Computed values

3C-SiC (F-43m) with Bi on 3.7% of the Si sites (1.8×10²¹ cm⁻³) (periodic array of neutral dopants, at the undoped r2SCAN lattice, no spin-orbit coupling) was studied in HSE06 on r²SCAN geometries (remark: not checked against measurements), where its band velocity at EF normalised to the undoped value after correction for band folding by the dopant array equals 0.99, its band-unfolding weight on the Fermi surface equals 96 %, its fraction of the band's weight on bismuth at the Fermi surface equals 6.2 % and its percentage contribution of the replaced atom to the undoped band at the Fermi level equals 2.5 %.
an InP(110) slab with 4.1 HF per nm² adsorbed on its originally bare surface (in-plane supercell area: 1.47 nm2) was studied in r²SCAN+rVV10 (remark: a rebuilt layer, which a real surface needn't reach), where its mean Bader charge per added fluorine atom bonded to 1 In equals -0.76 e and its mean length of the F-In bonds formed by added F with In coordination number 1 equals 1.992 Å.